DFT results

transition-state theory on r2SCAN+rVV10 predicts that an individual Mo adatom on Au(111) at +1.5% (tensile) in-plane biaxial strain (remark: not checked against measurements; only a scale, as the barrier is under 3 kT) has a hopping rate per path in the easiest direction at 25 °C of 1.8e+11 s⁻¹, a hopping rate per path in the easiest direction at 100 °C of 2.9e+11 s⁻¹, a hopping rate per path in the easiest direction at 250 °C of 5e+11 s⁻¹ and a hopping rate per path in the easiest direction at 400 °C of 6.7e+11 s⁻¹.